Relaxed structures from a DFT study of H2 adsorbed on Si-terminated IrSi(011) (axes b < a < c) precovered with 12.7 H per nm²

They can include metastable forms and reference structures, such as a clean host or a free molecule. Learned potentials proposed many of the starting structures, and made any amorphous part.

A slab (H22Ir48Si48), relaxed in rev-vdW-DF2 with the first 48 atoms held:
118
Lattice="13.176 0 0 -5.5698 11.9409 0 0 0 25" pbc="T T F"
Si 6.923 2.416 6
Si -0.296 2.818 6
Si 2.237 5.401 6
Si 8.194 5.803 6
Si -2.449 8.386 6
Si 3.507 8.788 6
Si 6.04 11.371 6
Si -1.179 11.774 6
Ir 0.398 0.6 6.788
Ir 4.62 2.107 6.788
Ir 8.888 3.585 6.788
Ir -0.066 5.092 6.788
Ir 4.201 6.571 6.788
Ir 8.423 8.078 6.788
Ir -0.485 9.556 6.788
Ir 3.737 11.063 6.788
Ir 6.696 0.194 7.05
Ir 10.963 1.672 7.05
Ir 2.009 3.179 7.05
Ir 6.277 4.657 7.05
Ir -2.677 6.164 7.05
Ir 1.59 7.643 7.05
Ir 5.812 9.15 7.05
Ir -3.096 10.628 7.05
Si 2.703 0.961 7.837
Si 8.66 1.364 7.837
Si 11.193 3.947 7.837
Si 3.973 4.349 7.837
Si 6.506 6.932 7.837
Si -0.713 7.334 7.837
Si 1.82 9.917 7.837
Si 7.777 10.319 7.837
Si 12.434 0.724 8.916
Si 5.215 1.126 8.916
Si 7.747 3.709 8.916
Si 0.528 4.111 8.916
Si 3.061 6.694 8.916
Si 9.018 7.096 8.916
Si -1.625 9.68 8.916
Si 4.331 10.082 8.916
Ir 10.131 0.415 9.704
Ir 1.222 1.894 9.704
Ir 5.444 3.401 9.704
Ir 9.712 4.879 9.704
Ir 0.758 6.386 9.704
Ir 5.025 7.864 9.704
Ir -3.929 9.371 9.704
Ir 0.339 10.849 9.704
Ir 7.49 1.472 9.891
Ir 2.804 4.457 9.891
Ir -1.883 7.442 9.891
Ir 6.607 10.428 9.891
Ir -1.38 2.96 9.973
Ir 7.109 5.945 9.973
Ir 2.423 8.93 9.973
Ir -2.264 11.915 9.973
Si 3.504 2.281 10.632
Si 9.491 2.615 10.647
Si -1.182 5.266 10.632
Si 4.805 5.6 10.646
Si 7.307 8.252 10.632
Si 0.118 8.585 10.646
Si 2.621 11.237 10.632
Si -4.568 11.57 10.647
Si 5.963 2.293 11.849
Si 1.277 5.278 11.849
Si -3.41 8.263 11.849
Si 5.08 11.249 11.849
Si 0.028 1.875 11.863
Si 8.517 4.86 11.863
Si 3.831 7.845 11.862
Si -0.856 10.83 11.862
Ir 6.69 0.094 12.473
Ir 10.901 1.561 12.547
Ir 2.004 3.079 12.472
Ir 6.215 4.546 12.547
Ir -2.683 6.065 12.473
Ir 1.527 7.531 12.544
Ir 5.807 9.05 12.473
Ir -3.159 10.516 12.547
Ir 3.995 1.043 12.627
Ir 8.274 2.617 12.605
Ir -0.69 4.029 12.629
Ir 3.587 5.602 12.605
Ir 7.798 7.014 12.628
Ir -1.1 8.587 12.604
Ir 3.112 9.999 12.628
Ir 7.391 11.573 12.605
Si 8.938 0.422 13.506
Si 1.729 0.789 13.544
Si 4.251 3.406 13.505
Si 10.219 3.774 13.544
Si -0.436 6.393 13.505
Si 5.532 6.759 13.544
Si 8.054 9.378 13.506
Si 0.846 9.744 13.544
H 6.545 0.27 14.057
H 11.218 1.444 14.111
H 1.86 3.257 14.055
H 6.532 4.429 14.111
H -2.828 6.241 14.056
H 1.843 7.418 14.108
H 5.661 9.227 14.057
H -2.841 10.4 14.11
H 4.286 1.172 14.206
H -0.397 4.159 14.207
H 8.09 7.144 14.206
H 3.403 10.129 14.206
H 9.003 0.37 14.998
H 1.59 0.921 15.028
H 4.319 3.352 14.996
H 10.079 3.906 15.028
H -0.371 6.344 14.997
H 5.392 6.891 15.028
H 8.12 9.326 14.998
H 0.706 9.874 15.028
H 2.622 5.502 15.996
H 2.033 5.304 16.421

A slab (H22Ir48Si48), relaxed in rev-vdW-DF2 with the first 48 atoms held:
118
Lattice="13.176 0 0 -5.5698 11.9409 0 0 0 25" pbc="T T F"
Si 6.923 2.416 6
Si -0.296 2.818 6
Si 2.237 5.401 6
Si 8.194 5.803 6
Si -2.449 8.386 6
Si 3.507 8.788 6
Si 6.04 11.371 6
Si -1.179 11.774 6
Ir 0.398 0.6 6.788
Ir 4.62 2.107 6.788
Ir 8.888 3.585 6.788
Ir -0.066 5.092 6.788
Ir 4.201 6.571 6.788
Ir 8.423 8.078 6.788
Ir -0.485 9.556 6.788
Ir 3.737 11.063 6.788
Ir 6.696 0.194 7.05
Ir 10.963 1.672 7.05
Ir 2.009 3.179 7.05
Ir 6.277 4.657 7.05
Ir -2.677 6.164 7.05
Ir 1.59 7.643 7.05
Ir 5.812 9.15 7.05
Ir -3.096 10.628 7.05
Si 2.703 0.961 7.837
Si 8.66 1.364 7.837
Si 11.193 3.947 7.837
Si 3.973 4.349 7.837
Si 6.506 6.932 7.837
Si -0.713 7.334 7.837
Si 1.82 9.917 7.837
Si 7.777 10.319 7.837
Si 12.434 0.724 8.916
Si 5.215 1.126 8.916
Si 7.747 3.709 8.916
Si 0.528 4.111 8.916
Si 3.061 6.694 8.916
Si 9.018 7.096 8.916
Si -1.625 9.68 8.916
Si 4.331 10.082 8.916
Ir 10.131 0.415 9.704
Ir 1.222 1.894 9.704
Ir 5.444 3.401 9.704
Ir 9.712 4.879 9.704
Ir 0.758 6.386 9.704
Ir 5.025 7.864 9.704
Ir -3.929 9.371 9.704
Ir 0.339 10.849 9.704
Ir 7.49 1.472 9.891
Ir 2.804 4.457 9.891
Ir -1.883 7.442 9.891
Ir 6.607 10.428 9.891
Ir -1.38 2.96 9.973
Ir 7.109 5.945 9.973
Ir 2.423 8.93 9.973
Ir -2.264 11.915 9.973
Si 3.504 2.281 10.632
Si 9.491 2.615 10.647
Si -1.182 5.266 10.632
Si 4.805 5.6 10.646
Si 7.307 8.252 10.632
Si 0.119 8.585 10.646
Si 2.621 11.237 10.632
Si -4.568 11.57 10.647
Si 5.963 2.293 11.849
Si 1.277 5.278 11.849
Si -3.41 8.263 11.849
Si 5.08 11.248 11.849
Si 0.028 1.875 11.863
Si 8.517 4.859 11.863
Si 3.83 7.845 11.863
Si -0.856 10.83 11.862
Ir 6.69 0.094 12.473
Ir 10.901 1.561 12.547
Ir 2.004 3.079 12.472
Ir 6.215 4.546 12.546
Ir -2.683 6.065 12.473
Ir 1.527 7.531 12.545
Ir 5.807 9.05 12.473
Ir -3.159 10.516 12.546
Ir 3.995 1.042 12.627
Ir 8.274 2.617 12.605
Ir -0.69 4.029 12.629
Ir 3.587 5.602 12.605
Ir 7.798 7.014 12.628
Ir -1.1 8.587 12.604
Ir 3.112 9.999 12.628
Ir 7.39 11.572 12.605
Si 8.937 0.422 13.506
Si 1.729 0.789 13.544
Si 4.252 3.406 13.505
Si 10.219 3.774 13.544
Si -0.436 6.393 13.506
Si 5.532 6.759 13.545
Si 8.054 9.378 13.506
Si 0.845 9.745 13.544
H 6.545 0.271 14.056
H 11.218 1.444 14.11
H 1.859 3.255 14.056
H 6.531 4.429 14.11
H -2.828 6.241 14.056
H 1.841 7.423 14.109
H 5.661 9.226 14.057
H -2.842 10.4 14.11
H 4.286 1.172 14.205
H -0.397 4.16 14.207
H 8.09 7.144 14.206
H 3.403 10.129 14.206
H 9.003 0.37 14.998
H 1.59 0.921 15.028
H 4.321 3.35 14.996
H 10.079 3.906 15.028
H -0.372 6.344 14.997
H 5.392 6.891 15.028
H 8.12 9.326 14.998
H 0.706 9.874 15.027
H 2.555 5.534 15.868
H 2.162 5.26 16.449

A slab (H22Ir48Si48), relaxed in rev-vdW-DF2 with the first 48 atoms held:
118
Lattice="13.176 0 0 -5.5698 11.9409 0 0 0 25" pbc="T T F"
Si 6.923 2.416 6
Si -0.296 2.818 6
Si 2.237 5.401 6
Si 8.194 5.803 6
Si -2.449 8.386 6
Si 3.507 8.788 6
Si 6.04 11.371 6
Si -1.179 11.774 6
Ir 0.398 0.6 6.788
Ir 4.62 2.107 6.788
Ir 8.888 3.585 6.788
Ir -0.066 5.092 6.788
Ir 4.201 6.571 6.788
Ir 8.423 8.078 6.788
Ir -0.485 9.556 6.788
Ir 3.737 11.063 6.788
Ir 6.696 0.194 7.05
Ir 10.963 1.672 7.05
Ir 2.009 3.179 7.05
Ir 6.277 4.657 7.05
Ir -2.677 6.164 7.05
Ir 1.59 7.643 7.05
Ir 5.812 9.15 7.05
Ir -3.096 10.628 7.05
Si 2.703 0.961 7.837
Si 8.66 1.364 7.837
Si 11.193 3.947 7.837
Si 3.973 4.349 7.837
Si 6.506 6.932 7.837
Si -0.713 7.334 7.837
Si 1.82 9.917 7.837
Si 7.777 10.319 7.837
Si 12.434 0.724 8.916
Si 5.215 1.126 8.916
Si 7.747 3.709 8.916
Si 0.528 4.111 8.916
Si 3.061 6.694 8.916
Si 9.018 7.096 8.916
Si -1.625 9.68 8.916
Si 4.331 10.082 8.916
Ir 10.131 0.415 9.704
Ir 1.222 1.894 9.704
Ir 5.444 3.401 9.704
Ir 9.712 4.879 9.704
Ir 0.758 6.386 9.704
Ir 5.025 7.864 9.704
Ir -3.929 9.371 9.704
Ir 0.339 10.849 9.704
Ir 7.495 1.478 9.895
Ir 2.805 4.444 9.899
Ir -1.883 7.442 9.892
Ir -2.269 11.889 9.895
Ir 11.792 2.956 9.967
Ir 7.109 5.952 9.976
Ir 2.423 8.928 9.974
Ir 6.625 10.459 9.963
Si 3.506 2.245 10.637
Si -1.182 5.264 10.632
Si 7.293 8.256 10.647
Si 0.118 8.589 10.644
Si 2.615 11.235 10.628
Si -4.535 11.598 10.62
Si 9.492 2.618 10.655
Si 4.8 5.597 10.657
Si -0.003 1.861 11.849
Si -3.417 8.261 11.843
Si 5.98 2.338 11.856
Si 8.516 4.874 11.861
Si 1.276 5.266 11.851
Si 3.827 7.837 11.874
Si -0.853 10.86 11.852
Si 5.047 11.236 11.859
Ir 6.675 0.121 12.473
Ir 10.868 1.565 12.549
Ir 1.984 3.055 12.487
Ir -2.68 6.072 12.473
Ir 1.518 7.527 12.538
Ir 5.78 9.032 12.528
Ir -3.157 10.553 12.469
Ir 4.044 1.13 12.592
Ir 8.271 2.636 12.615
Ir -0.697 4.025 12.626
Ir 6.224 4.579 12.562
Ir 3.577 5.582 12.618
Ir 7.802 7.027 12.638
Ir -1.109 8.607 12.595
Ir 3.09 9.999 12.628
Ir 7.326 11.52 12.614
Si 8.907 0.425 13.513
Si 1.778 0.794 13.485
Si 4.273 3.38 13.528
Si 10.216 3.788 13.548
Si -0.444 6.404 13.498
Si 8.052 9.38 13.517
Si 0.832 9.758 13.537
Si 5.518 6.76 13.565
H 6.429 0.333 14.044
H -2.843 10.442 14.038
H 11.108 1.51 14.126
H 1.846 3.261 14.066
H 6.523 4.444 14.127
H -2.829 6.249 14.056
H 1.837 7.423 14.102
H 5.641 9.205 14.11
H -0.404 4.163 14.203
H 8.084 7.137 14.219
H 3.39 10.13 14.205
H 7.333 11.852 14.19
H 8.967 0.375 15.006
H 1.703 0.849 14.977
H 4.338 3.316 15.023
H 10.081 3.921 15.032
H -0.381 6.351 14.99
H 8.225 9.317 14.996
H 0.688 9.888 15.021
H 5.379 6.866 15.051
H 1.833 5.375 16.168
H 2.537 5.183 16.35

A slab (H22Ir48Si48), relaxed in rev-vdW-DF2 with the first 48 atoms held:
118
Lattice="13.176 0 0 -5.5698 11.9409 0 0 0 25" pbc="T T F"
Si 6.923 2.416 6
Si -0.296 2.818 6
Si 2.237 5.401 6
Si 8.194 5.803 6
Si -2.449 8.386 6
Si 3.507 8.788 6
Si 6.04 11.371 6
Si -1.179 11.774 6
Ir 0.398 0.6 6.788
Ir 4.62 2.107 6.788
Ir 8.888 3.585 6.788
Ir -0.066 5.092 6.788
Ir 4.201 6.571 6.788
Ir 8.423 8.078 6.788
Ir -0.485 9.556 6.788
Ir 3.737 11.063 6.788
Ir 6.696 0.194 7.05
Ir 10.963 1.672 7.05
Ir 2.009 3.179 7.05
Ir 6.277 4.657 7.05
Ir -2.677 6.164 7.05
Ir 1.59 7.643 7.05
Ir 5.812 9.15 7.05
Ir -3.096 10.628 7.05
Si 2.703 0.961 7.837
Si 8.66 1.364 7.837
Si 11.193 3.947 7.837
Si 3.973 4.349 7.837
Si 6.506 6.932 7.837
Si -0.713 7.334 7.837
Si 1.82 9.917 7.837
Si 7.777 10.319 7.837
Si 12.434 0.724 8.916
Si 5.215 1.126 8.916
Si 7.747 3.709 8.916
Si 0.528 4.111 8.916
Si 3.061 6.694 8.916
Si 9.018 7.096 8.916
Si -1.625 9.68 8.916
Si 4.331 10.082 8.916
Ir 10.131 0.415 9.704
Ir 1.222 1.894 9.704
Ir 5.444 3.401 9.704
Ir 9.712 4.879 9.704
Ir 0.758 6.386 9.704
Ir 5.025 7.864 9.704
Ir -3.929 9.371 9.704
Ir 0.339 10.849 9.704
Ir 7.495 1.478 9.895
Ir 2.806 4.444 9.899
Ir -1.883 7.442 9.892
Ir -2.269 11.889 9.895
Ir 11.792 2.956 9.967
Ir 7.109 5.952 9.976
Ir 2.423 8.928 9.974
Ir 6.625 10.459 9.963
Si 3.506 2.245 10.637
Si -1.182 5.264 10.632
Si 7.293 8.256 10.647
Si 0.118 8.589 10.644
Si 2.615 11.235 10.628
Si -4.535 11.598 10.62
Si 9.492 2.618 10.655
Si 4.8 5.597 10.657
Si -0.004 1.861 11.849
Si -3.418 8.261 11.843
Si 5.98 2.337 11.856
Si 8.516 4.874 11.861
Si 1.276 5.266 11.851
Si 3.827 7.836 11.874
Si -0.853 10.859 11.852
Si 5.047 11.235 11.859
Ir 6.675 0.121 12.473
Ir 10.868 1.565 12.549
Ir 1.984 3.054 12.488
Ir -2.68 6.072 12.472
Ir 1.517 7.527 12.537
Ir 5.78 9.032 12.527
Ir -3.157 10.553 12.469
Ir 4.044 1.13 12.592
Ir 8.271 2.636 12.615
Ir -0.697 4.025 12.626
Ir 6.224 4.579 12.561
Ir 3.576 5.582 12.618
Ir 7.802 7.027 12.638
Ir -1.11 8.607 12.595
Ir 3.09 9.998 12.628
Ir 7.325 11.52 12.614
Si 8.907 0.425 13.513
Si 1.778 0.793 13.485
Si 4.273 3.38 13.528
Si 10.216 3.788 13.548
Si -0.443 6.404 13.5
Si 8.051 9.38 13.517
Si 0.831 9.757 13.537
Si 5.518 6.759 13.565
H 6.429 0.333 14.044
H -2.844 10.442 14.037
H 11.107 1.51 14.126
H 1.846 3.26 14.066
H 6.523 4.444 14.127
H -2.829 6.25 14.055
H 1.83 7.425 14.102
H 5.64 9.205 14.11
H -0.401 4.167 14.203
H 8.084 7.137 14.219
H 3.39 10.13 14.205
H 7.333 11.852 14.19
H 8.967 0.375 15.005
H 1.702 0.848 14.977
H 4.34 3.313 15.023
H 10.081 3.921 15.032
H -0.382 6.353 14.992
H 8.224 9.317 14.996
H 0.687 9.888 15.02
H 5.381 6.866 15.051
H 2.575 5.523 15.905
H 2.077 5.348 16.441

A slab (H22Ir48Si48), relaxed in rev-vdW-DF2 with the first 48 atoms held:
118
Lattice="13.176 0 0 -5.5698 11.9409 0 0 0 25" pbc="T T F"
Si 6.923 2.416 6
Si -0.296 2.818 6
Si 2.237 5.401 6
Si 8.194 5.803 6
Si -2.449 8.386 6
Si 3.507 8.788 6
Si 6.04 11.371 6
Si -1.179 11.774 6
Ir 0.398 0.6 6.788
Ir 4.62 2.107 6.788
Ir 8.888 3.585 6.788
Ir -0.066 5.092 6.788
Ir 4.201 6.571 6.788
Ir 8.423 8.078 6.788
Ir -0.485 9.556 6.788
Ir 3.737 11.063 6.788
Ir 6.696 0.194 7.05
Ir 10.963 1.672 7.05
Ir 2.009 3.179 7.05
Ir 6.277 4.657 7.05
Ir -2.677 6.164 7.05
Ir 1.59 7.643 7.05
Ir 5.812 9.15 7.05
Ir -3.096 10.628 7.05
Si 2.703 0.961 7.837
Si 8.66 1.364 7.837
Si 11.193 3.947 7.837
Si 3.973 4.349 7.837
Si 6.506 6.932 7.837
Si -0.713 7.334 7.837
Si 1.82 9.917 7.837
Si 7.777 10.319 7.837
Si 12.434 0.724 8.916
Si 5.215 1.126 8.916
Si 7.747 3.709 8.916
Si 0.528 4.111 8.916
Si 3.061 6.694 8.916
Si 9.018 7.096 8.916
Si -1.625 9.68 8.916
Si 4.331 10.082 8.916
Ir 10.131 0.415 9.704
Ir 1.222 1.894 9.704
Ir 5.444 3.401 9.704
Ir 9.712 4.879 9.704
Ir 0.758 6.386 9.704
Ir 5.025 7.864 9.704
Ir -3.929 9.371 9.704
Ir 0.339 10.849 9.704
Ir 7.495 1.478 9.895
Ir 2.806 4.445 9.899
Ir -1.883 7.442 9.892
Ir -2.269 11.889 9.895
Ir 11.792 2.956 9.967
Ir 7.109 5.952 9.976
Ir 2.423 8.928 9.974
Ir 6.625 10.459 9.963
Si 3.506 2.245 10.637
Si -1.182 5.264 10.632
Si 7.293 8.256 10.647
Si 0.118 8.589 10.644
Si 2.615 11.235 10.628
Si -4.535 11.598 10.62
Si 9.492 2.618 10.655
Si 4.8 5.597 10.657
Si -0.003 1.861 11.849
Si -3.417 8.261 11.843
Si 5.98 2.337 11.856
Si 8.517 4.874 11.861
Si 1.276 5.266 11.851
Si 3.827 7.836 11.874
Si -0.853 10.859 11.852
Si 5.047 11.235 11.859
Ir 6.675 0.121 12.473
Ir 10.868 1.565 12.549
Ir 1.984 3.054 12.488
Ir -2.68 6.072 12.473
Ir 1.517 7.527 12.537
Ir 5.78 9.032 12.527
Ir -3.157 10.553 12.469
Ir 4.043 1.13 12.592
Ir 8.271 2.636 12.615
Ir -0.697 4.025 12.626
Ir 6.224 4.579 12.561
Ir 3.576 5.582 12.618
Ir 7.802 7.027 12.638
Ir -1.11 8.607 12.595
Ir 3.09 9.998 12.628
Ir 7.326 11.52 12.614
Si 8.907 0.425 13.513
Si 1.778 0.793 13.485
Si 4.273 3.38 13.528
Si 10.216 3.788 13.548
Si -0.443 6.404 13.5
Si 8.051 9.38 13.517
Si 0.831 9.758 13.537
Si 5.518 6.759 13.565
H 6.429 0.333 14.044
H -2.844 10.442 14.038
H 11.107 1.51 14.126
H 1.846 3.261 14.067
H 6.523 4.445 14.127
H -2.828 6.25 14.056
H 1.83 7.426 14.102
H 5.64 9.205 14.109
H -0.401 4.167 14.203
H 8.084 7.137 14.219
H 3.39 10.13 14.205
H 7.333 11.852 14.19
H 8.967 0.375 15.005
H 1.703 0.848 14.977
H 4.342 3.312 15.023
H 10.081 3.92 15.032
H -0.38 6.352 14.992
H 8.224 9.317 14.996
H 0.687 9.888 15.02
H 5.381 6.866 15.051
H 2.642 5.585 15.876
H 2.2 5.409 16.459
